compound & case & theory & remark & result \\
\hline
rock-salt MgO & Hf substituting for Mg (Hf$_\text{Mg}$), +2 charge state, 1 × 10²⁰ defects per cm³, excluding phonon scattering by free carriers & r2SCAN + T-matrix and Boltzmann transport & this method missed its lab check on dopants that give free carriers & phonon thermal conductivity at 300 K with the defect's mass mismatch but unchanged force constants 42.0 W/mK \\
the reaction (Cp)* → cyclo[CCHCHCHCH]* + H* on Si-terminated IrSi(011) (axes b < a < c) & - & harmonic transition-state theory on rev-vdW-DF2 & this method missed its lab check on barriers & log10(k$_f$/s⁻¹) at 200 °C 4.2; log10(k$_f$/s⁻¹) at 300 °C 5.8; log10(k$_f$/s⁻¹) at 400 °C 7.0; 300 °C reverse rate constant per site at unit coverages, log10(k/s⁻¹) 7.2 \\